Calculated properties

1. Ir(111) with a quarter monolayer of O adsorbed at fcc hollows in a (2×2) pattern, I atom (bonded to 3 Ir of the surface) of reacted HfI4 (split into HfI3 (on Ir and O) and I (on Ir)), surface coverage 0.98 nm⁻²: r²SCAN ΔSCF on r²SCAN+rVV10 geometries (remark: its lab check passed, but had no case like this; other products may be lower) I 3d5/2 BE (vs. EF, one-point calibration to experiment) 619.75 eV
2. bare (0001) surface of α-Al2O3, I atom (in I3Si; bonded to Si) of reacted SiI4 (split into I3Si (on Al and O) and I (on Al)), surface coverage 0.73 nm⁻²: PBEsol ΔSCF on r²SCAN+rVV10 geometries (remark: its lab check passed, but had no case like this; other products may be lower) I 3d5/2 XPS binding energy referred to the vacuum level of the surface before adsorption and calibrated to a single measured peak 625.75 eV
3. H/Si(100)-(2×1) (1 ML, one H per dimer atom), I atom (in H2ISi; bonded to Si) of the adsorbed product of the step Si-H* + SiH2I2 → Si-SiH2I* + HI, surface coverage 0.85 nm⁻²: PBEsol ΔSCF on r²SCAN+rVV10 geometries (remark: its lab check passed, but had no case like this; the product may have lower forms) I 3d5/2 XPS binding energy referred to the vacuum level of the surface before adsorption and calibrated to a single measured peak 624.78 eV
4. clean (110)-oriented RuAl surface, I atom (bonded to Si, and to Ru of the surface; one of 2 alike) of intact adsorbed SiH2I2, surface coverage 1.00 nm⁻²: PBEsol ΔSCF on r²SCAN+rVV10 geometries (remark: its lab check passed, but had no case like this; at best metastable, as a reacted form is lower) I 3d5/2 BE (vs. EF, one-point calibration to experiment) 620.65 eV
5. hydroxylated monoclinic HfO2(-111), with 2.3 terminal OH and 2.3 bridging OH per nm², I atom (in HfI2; bonded to Hf) of the adsorbed product of the step O-H* + O-HfI3* → (O)2HfI2* + HI (earlier: HfI4 binds at O-H and loses I as HI), coverage 0.76 per nm²: PBEsol ΔSCF on r²SCAN+rVV10 geometries (remark: its lab check passed, but had no case like this; the product may have lower forms) I 3d5/2 XPS binding energy referred to the vacuum level of the surface before adsorption and calibrated to a single measured peak 624.18 eV
6. clean NiSi(010) surface (indexed in Pnma with b as the shortest axis), I atom (bonded to 2 Ni of the surface) of reacted SiH2I2 (split into SiH2 (on Ni and Si), I (on Ni) and I (on Si)), surface coverage 0.89 nm⁻²: RPBE ΔSCF on r²SCAN+rVV10 geometries (remark: its lab check passed, but had no case like this; the thin slab distorts; the surface is metastable, as it has a lower form; other products may be lower) I 3d5/2 BE (vs. EF, one-point calibration to experiment) 619.33 eV
7. α-cristobalite SiO2(101) with 4.9 single silanols per nm², I atom (bonded to Zr; one of 4 alike) of intact adsorbed ZrI4, coverage 0.61 per nm²: HSE06 ΔSCF on r²SCAN+rVV10 geometries (remark: its lab check passed, but had no case like this) I 3d5/2 XPS binding energy referred to the vacuum level of the surface before adsorption and calibrated to a single measured peak 625.15 eV
8. clean Cu(111) surface, I atom (bonded to 4 F, and to Cu of the surface) of intact adsorbed IF5, surface coverage 1.14 nm⁻²: PBEsol ΔSCF on r²SCAN+rVV10 geometries (remark: its lab check passed, but had no case like this; partly dissociated, with a bond stretched by over 18%) I 3d5/2 BE (vs. EF, one-point calibration to experiment) 622.23 eV
9. gaseous iodoethane (EtI), I atom (bonded to C), gas phase, single molecule: r²SCAN ΔSCF on r²SCAN+rVV10 geometries I 3d5/2 core-electron binding energy (CEBE) relative to vacuum after calibration to a single measured line 626.33 eV, I 3d5/2 core-electron binding energy shift (ΔCEBE) relative to I bound to H in an isolated HI molecule -1.23 eV, initial-state contribution to the iodine 3d5/2 chemical shift from iodine bonded to hydrogen in HI vapour -0.63 eV, screening term in ΔEB(I 3d5/2) relative to H-bound I in HI(g) -0.60 eV
10. clean Mo(110) surface, I atom (bonded to Hf, and to 3 Mo of the surface; one of 3 alike) of intact adsorbed HfI4, surface coverage 0.89 nm⁻²: r²SCAN ΔSCF on r²SCAN+rVV10 geometries (remark: its lab check passed, but had no case like this; partly dissociated, with a bond stretched by over 18%) I 3d5/2 BE (vs. EF, one-point calibration to experiment) 620.55 eV
11. clean W(110) surface, I atom (bonded to Hf, and to 3 W of the surface; one of 2 alike) of intact adsorbed HfI4, surface coverage 0.88 nm⁻²: r²SCAN ΔSCF on r²SCAN+rVV10 geometries (remark: its lab check passed, but had no case like this; partly dissociated, with a bond stretched by over 18%) I 3d5/2 BE (vs. EF, one-point calibration to experiment) 620.49 eV
12. clean (110)-oriented NiAl surface, I atom (bonded to Si; one of 3 alike) of intact adsorbed SiI4, surface coverage 1.08 nm⁻²: PBEsol ΔSCF on r²SCAN+rVV10 geometries (remark: its lab check passed, but had no case like this; at best metastable, as a reacted form is lower) I 3d5/2 BE (vs. EF, one-point calibration to experiment) 619.95 eV
13. fully oxygen-covered TiN(111), with the O adatoms extending the N sublattice and a third of them carrying H, I atom (bonded to Hf; accepting an H bond from O; one of 4 alike) of intact adsorbed HfI4, surface coverage 1.08 nm⁻²: PBEsol ΔSCF on r²SCAN+rVV10 geometries (remark: its lab check passed, but had no case like this; an idealized termination) I 3d5/2 BE (vs. EF, one-point calibration to experiment) 619.41 eV
14. bare Si0.5Ge0.5(100), with buckled dimers (p(2×2)), I atom (in H2ISi; bonded to Si, and to Si of the surface) of reacted SiH2I2 (split into H2ISi (on Ge and Si) and I (on Si)), coverage 0.82 per nm²: PBEsol ΔSCF on r²SCAN+rVV10 geometries (remark: its lab check passed, but had no case like this; one random arrangement of the alloy; other products may be lower) I 3d5/2 XPS binding energy referred to the vacuum level of the surface before adsorption and calibrated to a single measured peak 625.56 eV
15. clean Rh(111) surface, I atom (bonded to 3 Rh of the surface; one of 3 alike) of reacted SiI4 (split into ISi (on Rh) and 3 × I (on Rh)), surface coverage 1.01 nm⁻²: r²SCAN ΔSCF on r²SCAN+rVV10 geometries (remark: its lab check passed, but had no case like this; other products may be lower) I 3d5/2 BE (vs. EF, one-point calibration to experiment) 619.67 eV
16. Ru(0001) surface with a 1/4 ML p(2×2) oxygen adlayer in hcp hollow sites, I atom (bonded to C, and to Ru of the surface) of intact adsorbed EtI, surface coverage 0.99 nm⁻²: RPBE ΔSCF on r²SCAN+rVV10 geometries (remark: its lab check passed, but had no case like this) I 3d5/2 BE (vs. EF, one-point calibration to experiment) 620.29 eV
17. clean Co(0001) surface, I atom (bonded to 3 Co of the surface; one of 2 alike) of reacted SiH2I2 (split into SiH (on Co), H (on Co) and 2 × I (on Co)), surface coverage 1.19 nm⁻²: r²SCAN ΔSCF on r²SCAN+rVV10 geometries (remark: its lab check passed, but had no case like this; other products may be lower) I 3d5/2 BE (vs. EF, one-point calibration to experiment) 619.54 eV
18. NH2/NH-terminated β-Si3N4(0001) with 6.0 NH2 nm⁻² and 6.0 NH nm⁻², I atom (no bond to the surface; accepting 3 H bonds from N) of reacted HI (split into I (with no bond to the surface) and H (on N)), surface coverage 0.67 nm⁻²: PBEsol ΔSCF on r²SCAN+rVV10 geometries (remark: its lab check passed, but had no case like this; other products may be lower) I 3d5/2 XPS binding energy referred to the vacuum level of the surface before adsorption and calibrated to a single measured peak 621.93 eV